{"formula": "Ta₆O", "sg": "C2/m, no. 12", "case": "under biaxial strain of -2% in the (001) plane", "xc": "PBEsol", "density of states N(E) averaged over approximately EF ± 0.2 eV [states/eV per atom]": 0.526, "E(ε) − E(0) [meV atom⁻¹]": 14.50, "mean in-plane normal stress in the tension-positive convention [GPa]": -7.268}
{"formula": "NiAs-type PtBi", "sg": "P6₃/mmc, no. 194", "xc": "revTPSS", "density of states N(E) averaged over approximately EF ± 0.2 eV [states/eV per atom]": 0.451, "Fermi-surface average of vF [10⁵ m/s]": 9.143}
{"formula": "BaCu₃Ga₄", "sg": "P4/mmm, no. 123", "xc": "RPBE", "density of states N(E) averaged over approximately EF ± 0.2 eV [states/eV per atom]": 0.455}
{"formula": "NiBi₂Te₄", "case": "2D slab", "xc": "LDA (VWN)", "density of states N(E) averaged over approximately EF ± 0.2 eV [states/eV per atom]": 0.691}
{"formula": "PtAg₄", "sg": "Immm, no. 71", "xc": "PBEsol", "density of states N(E) averaged over approximately EF ± 0.2 eV [states/eV per atom]": 0.330}
{"formula": "LaNi₂Sn₂", "sg": "I4/mmm, no. 139", "xc": "WC", "density of states N(E) averaged over approximately EF ± 0.2 eV [states/eV per atom]": 0.800}
{"formula": "Sr₂HfRuO₆", "sg": "P4/mmm, no. 123", "case": "under an applied pressure of 10 GPa", "xc": "MS2", "density of states N(E) averaged over approximately EF ± 0.2 eV [states/eV per atom]": 0.423}
{"formula": "BeHg₂Zn", "sg": "P2₁, no. 4", "case": "uniaxial [001] strain of -1%", "xc": "PBE+D3", "density of states N(E) averaged over approximately EF ± 0.2 eV [states/eV per atom]": 0.277}
{"formula": "As2OTe2", "sg": "P4/nmm", "xc": "LDA (VWN)", "remark": "doubtful", "density of states N(E) averaged over approximately EF ± 0.2 eV [states/eV per atom]": 0.152}
{"formula": "FeNiB", "sg": "Ima2", "case": "+2.4% uniaxial strain along [010]", "xc": "LDA", "density of states N(E) averaged over approximately EF ± 0.2 eV [states/eV per atom]": 0.782, "near-EF spin polarization [%]": -43.34, "maximum atom-resolved spin moment [Bohr magnetons]": 2.104}
{"formula": "HfRh3", "sg": "Pm-3m", "xc": "rev-vdW-DF2", "density of states N(E) averaged over approximately EF ± 0.2 eV [states/eV per atom]": 0.903, "Fermi-surface average of vF [10⁵ m/s]": 4.214}
{"formula": "W₂V₃C₅", "sg": "I4̄m2, no. 119", "xc": "r2SCAN", "density of states N(E) averaged over approximately EF ± 0.2 eV [states/eV per atom]": 0.607}